Calculations on F at an interstitial site of the (101)[010] STGB in θ-CuAl2 (solute coverage of 4.34 nm⁻²) with r2SCAN (remark: a lower structure of the clean boundary exists; the solute changed the boundary's structure) yield a shortest F–Al interatomic distance of 1.80 Å and an expansion normal to the boundary relative to the clean boundary of 0.44 Å. Calculations on one F atom captured by the Ru monovacancy in Ru2Al3 (No. 139) (F at a site neighboring 5 Al) with r2SCAN yield a minimum F-Al distance of 1.82 Å and a F–vacancy distance (vacancy on the nearest ideal Ru site) of 1.29 Å. Calculations on F trapped at a vacancy of Pt in PtAl2 (Fm-3m) (F next to 2 Al) with r2SCAN yield a minimum F-Al distance of 1.88 Å and a F–vacancy distance (vacancy on the nearest ideal Pt site) of 1.15 Å. Calculations on interstitial F at the Σ7 (321)[-111] symmetric tilt grain boundary in CsCl-type RuAl (solute coverage of 1.0 nm⁻²) with r2SCAN yield a shortest F–Al interatomic distance of 1.90 Å, a shortest F–Ru interatomic distance of 2.20 Å, a Bader charge of the F solute of -0.95 e and an expansion normal to the boundary relative to the clean boundary of 0.09 Å.